First-principles data

Within PBEsol, SnGeSi (P3m1) (ε_biax = +1% in the (0001) plane) is found to have a lowest optical phonon at the zone centre (negative if imaginary) of 43.43 cm⁻¹.
K2LiInBr2Cl4 (P1) was studied in r2SCAN, where its static dielectric constant equals 6.3.
Cs2PtF4Cl2 (I4/mmm) was studied in PBEsol, where its volume equals 22.8 Å³ per atom.
SrAgZnGa (R3m) was studied in r2SCAN (remark: doubtful), where its Drude plasma energy (along c) equals 2.907 eV and its resistivity times mean free path, ρλ (along c) equals 37.34 10⁻¹⁶ Ω m².
Within PET-MAD-S 1.6+D3(BJ) (machine-learned potential), Rb2PdF3I (Amm2) (remark: without LO-TO splitting) is found to have a highest zone-center phonon of 490 cm⁻¹.
Sr2Ca2Pb2P2BiSb (Cm) was studied in optB88-vdW (remark: doubtful), where its hole mass (harmonic mean over directions) equals 0.897 m_e.
layered LiNbO2 (uniaxial strain ε = -3% along [11-20]) was studied in r2SCAN, where its static dielectric constant equals 14.4.
When K2O (cubic, Fm-3m) is measured, the formation enthalpy is -363 kJ/mol. K2O (P4_2/mnm) was studied in LDA, where its formation energy equals -1.21 eV per atom.
BaPdNiAl (R3m) was studied in MACE-MPA-0 (machine-learned potential), where its elastic constant C44 equals 15.30 GPa, its Poisson's ratio (Hill average) equals 0.282, its longitudinal speed of sound in a polycrystal equals 3.735 km/s, its transverse speed of sound in a polycrystal equals 2.059 km/s and its elastic Debye temperature equals 238.8 K.
Cu2ZnGeTe3Se (P1) was studied in HSE06, where its formation energy equals -0.35 eV per atom.
Within PBEsol, Ba4CaSe5 (I4/mmm) is found to have an elastic constant C13 of 14.29 GPa, an elastic constant C33 of 96.02 GPa, an elastic constant C44 of 16.29 GPa, a Poisson's ratio (Hill average) of 0.260, a longitudinal speed of sound in a polycrystal of 3.862 km/s and a transverse speed of sound in a polycrystal of 2.200 km/s.
ZnAl2GeN4 (I-42m) was studied in BLYP+U, where its calculated band gap equals 3.23 eV.
Within LDA, Cu2CaCl4 (P-42m) (remark: doubtful) is found to have a hole mass (harmonic mean over directions) of 2.364 m_e.
Ru5RhAl6 (P4/mmm) was studied in PBEsol (remark: without LO-TO splitting), where its highest zone-center phonon equals 376 cm⁻¹.
Within PET-OMat-S (machine-learned potential), In7As5Sb2 (I-4m2) is found to have a bulk modulus of 44 GPa.
Ge4SSe2Te (Cmmm) was studied in SevenNet-0 (machine-learned potential), where its formation energy equals -0.16 eV per atom.